Task: estimate the r2SCAN meta-GGA result for YAg2BiS4 (P2/m).
Answer: number of 3p electrons per sulfur atom in filled states 4.8 and sulfur 3p band centre (filled states only, valence band top at zero) -3.10 eV

Task: estimate the r2SCAN+rVV10 result for Tl2Rh2USe6 (C2/m).
Answer: ρλ product along the least favorable axis 140 ×10⁻¹⁶ Ω m² and current spin polarization 63 %

Task: estimate the r2SCAN meta-GGA result for Bi2Cu2HfO4S2 (I4/mmm).
Answer: electric field gradient V_zz at Bi -11.8 ×10²¹ V/m², electric field gradient asymmetry η at the bismuth nucleus 0.00, absolute value of eQV_zz/h at the bismuth nucleus 120 MHz, highest pure quadrupole resonance frequency of bismuth 20.0 MHz, electric field gradient V_zz at Cu -0.93 ×10²¹ V/m² and electric field gradient asymmetry η at the copper nucleus 0.00

Task: estimate the r2SCAN meta-GGA result for SrNiN (Pnma).
Answer: B/G 2.02, longitudinal wave velocity 4.95 km s⁻¹, shear sound velocity 2.70 km s⁻¹, mean sound velocity v_m 3.01 km s⁻¹, Debye temp. 347 K and κ_min 0.86 W m⁻¹ K⁻¹